First-principles data

We ran DFT-HSE06 on Si diffusing interstitially in zinc-blende BN (charge state 0) (remark: At the highest saddle the closed shell isn't the lowest electronic state; r2SCAN's value in the smaller cell, where this and the later corrections are taken, differs from the larger cell's by 0.22 eV; this method missed its lab check) and found that its migration barrier (in all three dimensions) is 5.95 eV. When Tb4Bi3(100) in I-43d, cubic (outermost layer Bi, subsurface 2 Tb and, on the other side, outermost layer 2 Tb, subsurface 2 Bi) is calculated with r²SCAN+rVV10, the mean surface energy is 1.02 J/m² and the mean tensile surface stress averaged over directions is 0.6 N/m. We ran DFT-HSE06 on a F dopant on a Se site in GeAsSe in Pnna, orthorhombic and found that its zero phonon line (hole capture at charge 0) is 1.29 eV, its relaxation energy (hole capture at charge 0) is 0.69 eV, its mean phonon energy (hole capture at charge 0) is 14 meV, its lower bound on the Huang Rhys factor (hole capture at charge 0) is 48.7, its classical barrier to nonradiative capture (hole capture at charge 0) is 0.13 eV and its emission peak if radiative (hole capture at charge 0) is 0.60 eV. We ran r²SCAN+rVV10 with HSE06 band edges on Se on Hg's site in Mg3HgSe4 in P-43m (in the growth that favours it most) (remark: further charges may be stable) and found that its formation energy with Fermi level at valence band top (charge +2) is 0.43 eV, its formation energy with Fermi level at valence band top (charge +1) is 0.87 eV, its formation energy with Fermi level at valence band top (charge 0) is 1.67 eV, its formation energy with Fermi level at valence band top (charge -1) is 3.73 eV and its formation energy with Fermi level at valence band top (charge -2) is 5.73 eV. When a Mg vacancy in MgBeSn2P4 in I-4, tetragonal is calculated with DFT-HSE06 (remark: further charges may be stable), the transition level above valence band (+2/+1) is 0.49 eV, the transition level below conduction band (+2/+1) is 1.38 eV, the transition level above valence band (+1/0) is 0.79 eV, the transition level below conduction band (+1/0) is 1.08 eV, the transition level above valence band (0/-2) is 1.10 eV and the transition level below conduction band (0/-2) is 0.78 eV. We ran DFT-r2SCAN on CsBrF6(14-50) in R-3, rhombohedral (outermost layer 2 F (out of CsBrF6), subsurface CsBrF4 (out of CsBrF6) and CsBrF6) and found that its tensile surface stress averaged over directions is 0.1 N/m. When a Cd vacancy in MgCd2ZnO4 in Imma, orthorhombic (site 4a at 0 0 0) is calculated with r²SCAN with HSE06 band edges, the unpaired electrons (charge -1) is 1 and the unpaired electrons (charge -2) is 0.00. When a complex of a Mg dopant on a Zr site and a Sr dopant on a Zr site in monoclinic ZrO2 is calculated with DFT-HSE06 (remark: the host may rearrange around Mg_Zr–Sr_Zr(-2)), the binding energy (positive if they attract) (Mg_Zr(0) + Sr_Zr(-2) → Mg_Zr–Sr_Zr(-2)) is 1.22 eV. When a S dopant on a F site in fluorite CaF2 is calculated with DFT-HSE06 (remark: further charges may be stable), the transition level above valence band (+3/+2) is 2.36 eV, the transition level below conduction band (+3/+2) is 7.09 eV, the transition level above valence band (+2/+1) is 2.63 eV, the transition level below conduction band (+2/+1) is 6.82 eV, the transition level above valence band (+1/0) is 3.90 eV and the transition level below conduction band (+1/0) is 5.55 eV. When a Zr dopant on a Pr site in Pr2O2Te in I4/mmm, tetragonal (in the growth that favours it most) is calculated with r²SCAN with HSE06 band edges (remark: further charges may be stable), the formation energy with Fermi level in mid gap is 0.13 eV. When a Be self-interstitial in chalcopyrite BeSiAs2 in I-42d, tetragonal is calculated with r²SCAN with HSE06 band edges, the unpaired electrons (charge +2) is 0.00, the unpaired electrons (charge +1) is 1 and the unpaired electrons (charge 0) is 0.00. When a Bi vacancy in Rb3Ac2BiS6 in C2/m, monoclinic is calculated with r²SCAN+rVV10 with HSE06 band edges, the zero phonon line (electron capture at charge +1) is 2.32 eV, the relaxation energy (electron capture at charge +1) is 1.34 eV, the mean phonon energy (electron capture at charge +1) is 23 meV, the lower bound on the Huang Rhys factor (electron capture at charge +1) is 57.1, the classical barrier to nonradiative capture (electron capture at charge +1) is 0.18 eV and the emission peak if radiative (electron capture at charge +1) is 0.98 eV.